First-principles data

GeS2 (amorphous), reaction S-S + HF → S-F + H-S of one molecule with one S-S bond, at one 2.05 Å bond picked as typical, with the attacked S bonded to 1 S and 1 Ge, and the leaving S to 2 S at an angle of 107° to the bond | PBE0-D3(BJ) on r2SCAN+rVV10 geometries (remark: barely checked against measurements; a learned potential made the glass; other bonds change too; probably about 0.2 eV too low, to judge by coupled cluster on molecules; the highest of 2 saddles; a higher saddle may lie on the way) | E_TS (vs. free gas + empty glass) 2.61 eV | ΔE‡ relative to the molecule's lowest minimum beside the bond 2.90 eV
aluminium arsenide (space group F-43m), (110) antiphase boundary, one fault every 31 Å, translated parallel to the plane from the ideal position, stretched 3% perpendicular to it at constant stress, mechanical work included | TASK on r2SCAN geometries (remark: not checked against measurements) | calculated bandgap narrowing 0.620 eV | valence band edge shift with respect to the perfect crystal 0.473 eV | ΔE_c relative to the perfect crystal (positive = higher in energy) -0.147 eV
5-atom Ti cluster on the W(110) surface, best structure from the search, no reaction with the substrate | r2SCAN+rVV10 (remark: this method missed its lab check) | island binding energy per atom with respect to well-separated adatoms (> 0 if bound) 0.18 eV | detachment energy of one atom to an isolated adatom 0.25 eV | ΔE per atom relative to bulk metal -0.45 eV | mean adsorption energy per atom relative to free atoms (positive = exothermic) 5.32 eV | fragmentation energy, N → 3 + 2 atoms, both fragments adsorbed 0.53 eV
*CH3CO → *CH3C + *O on the Ni/Si-terminated NiSi(111) facet | harmonic transition-state theory on optB88-vdW//rev-vdW-DF2 (remark: the same calculation in rev-vdW-DF2 missed its lab check on barriers) | log10 of the forward rate coefficient in s⁻¹ at 200 °C 7.3 | log10 of the forward rate coefficient in s⁻¹ at 300 °C 8.3 | log10 of the forward rate coefficient in s⁻¹ at 400 °C 9.0 | log10 k_b (s⁻¹ per site, unit coverages) at 300 °C 0.8